First-principles data

compound  case  method  remark  result
cleavage of the In–N bond by HF in water for the InCl2(H2O)-NH2 cluster model of InN  3 additional explicit water molecules, 1 M etchant, pathway in which the metal first binds the incoming group  r²SCAN-D4/SMD//B3LYP-D4  this method missed its lab check; the change with temperature is unreliable; the metal has fewer neighbors than in many solids, so may react far more easily than its film; the metal may hold too few waters; ωB97M-V's barriers on metals are below measured ones  log10 of the Eyring rate constant per bond (s⁻¹) at 80 °C and 1 M etchant 4.0
the aqueous cleavage of the Si-Si bond of SiH2(SiH3)-SiH3 (a cluster model of silicon) by acid hydrolysis with H3O⁺  3 further explicit waters, etchant at 1 mol/L, direct path with no adduct  LC-ωPBE-D3(BJ)/SMD//B3LYP-D4  this method missed its lab check; the change with temperature is unreliable; probably too high, as the hydronium must stay beside the bond  log10 of the Eyring rate constant per bond (s⁻¹) at 80 °C and 1 M etchant -16.2; log10 of the Eyring rate constant per bond (s⁻¹) at 160 °C and 1 M etchant -12.6
Si–Br bond-breaking reaction of Si(SiH3)3–Br, a cluster model for Si following halogen-based etching, with HF2⁻(aq)  extra explicit waters: 3, etchant: 1 M, mechanism: associative  r²SCAN-D4/SMD//B3LYP-D4  this method missed its lab check; the change with temperature is unreliable; rough, as its top isn't a saddle  log10 of the Eyring rate constant per bond (s⁻¹) at 80 °C and 1 M etchant 5.1
the aqueous cleavage of the Ge-Ge bond of GeH3-GeH3 (a cluster model of germanium) by HF2⁻  3 further explicit waters, etchant at 1 mol/L, direct path with no adduct  r²SCAN-D4/SMD//B3LYP-D4  this method missed its lab check; the change with temperature is unreliable; rough, as its top isn't a saddle; ωB97M-V's barriers for Ge and SiGe are far above those from measured etch rates  log10 of the Eyring rate constant per bond (s⁻¹) at 80 °C and 1 M etchant -10.3
aqueous-phase scission of the silicon–germanium bond in SiH3-GeH3 (a molecular model for SiGe) by the F⁻ ion  extra explicit waters: 3, etchant: 1 M, mechanism: associative  PBE0-D3(BJ)/SMD//B3LYP-D4  this method missed its lab check; the change with temperature is unreliable; ωB97M-V's barriers for Ge and SiGe are far above those from measured etch rates  log10 of the Eyring rate constant per bond (s⁻¹) at 80 °C and 1 M etchant 0.1
reaction of the F⁻ anion with the silicon nitride model compound Si(NH2)F2-NH2 to break the Si–N bond under aqueous conditions  extra explicit waters: 3, etchant: 1 M, mechanism: associative  r²SCAN-D4/SMD//B3LYP-D4  this method missed its lab check; the change with temperature is unreliable; ωB97M-V's Si-N barriers are far below those from measured etch rates  log10 of the Eyring rate constant per bond (s⁻¹) at 80 °C and 1 M etchant 5.4
aqueous cleavage of the Si-O bond of Si(OSiH3)2(OH)-OSiH3 (a cluster model of SiO2) by water (helped by acetic acid)  extra explicit waters: 3, etchant: 1 M, mechanism: associative  LC-ωPBE-D3(BJ)/SMD//B3LYP-D4  this method missed its lab check; the change with temperature is unreliable  log10 of the Eyring rate constant per bond (s⁻¹) at 80 °C and 1 M etchant -1.0
aqueous cleavage of the Sn-O bond of Sn(OH)3-OIn(OH)2(H2O) (a cluster model of an oxide of In, Ga, Zn or Sn, such as IGZO or ITO) by HCl  3 more waters included explicitly, 1 mol dm⁻³ etchant with its components already associated, metal first takes up the new ligand  ωB97M-V/C-PCM//B3LYP-D4  this method missed its lab check; the change with temperature is unreliable; the metal has fewer neighbors than in many solids, so may react far more easily than its film; the metal may hold too few waters; ωB97M-V's barriers on metals are below measured ones; forms with a further bridge, which can be much lower, were left out  log10 k (Eyring, per bond, k in s⁻¹, 80 °C, 1 M preassociated etchant) 1.5
cleavage of the Zr–O bond of Zr(OH)3–OSi(OH)3, a molecular model of zirconium silicate, by H2O2 in aqueous solution with retention of the O–O linkage  3 additional explicit water molecules, 1 M etchant, pathway in which the metal first binds the incoming group  PBE0-D3(BJ)/SMD//B3LYP-D4  this method missed its lab check; the change with temperature is unreliable; the metal has fewer neighbors than in many solids, so may react far more easily than its film; the metal may hold too few waters; ωB97M-V's barriers on metals are below measured ones; forms with a further bridge, which can be much lower, were left out  log10 of the Eyring rate constant per bond (s⁻¹) at 80 °C and 1 M etchant 7.1
hydrolytic cleavage of the silicon–oxygen bond of the SiO2 model compound Si(OSiH3)2(OCH3)-OSiH3 facilitated by aqueous H3PO4  extra explicit waters: 3, etchant: 1 M, mechanism: associative  r²SCAN-D4/SMD//B3LYP-D4  this method missed its lab check; the change with temperature is unreliable  log10 of the Eyring rate constant per bond (s⁻¹) at 80 °C and 1 M etchant -3.5; log10 of the Eyring rate constant per bond (s⁻¹) at 160 °C and 1 M etchant -2.6
breaking of the Si–O bond in the SiO2 model compound Si(OH)3-OSi(OH)3 by HF combined with ethanoic acid under aqueous conditions  associative reaction path, 1 M etchant as a preformed complex, 3 added explicit waters  ωB97M-V/C-PCM//B3LYP-D4  this method missed its lab check; the change with temperature is unreliable  log10 k (Eyring, per bond, k in s⁻¹, 80 °C, 1 M preassociated etchant) 2.3
the aqueous cleavage of the Ge-Ge bond of Ge(GeH3)2F-GeH3 (a cluster model of germanium) by HF2⁻  3 further explicit waters, etchant at 1 mol/L, associative path  LC-ωPBE-D3(BJ)/SMD//B3LYP-D4  this method missed its lab check; the change with temperature is unreliable; ωB97M-V's barriers for Ge and SiGe are far above those from measured etch rates  log10 of the Eyring rate constant per bond (s⁻¹) at 80 °C and 1 M etchant -10.2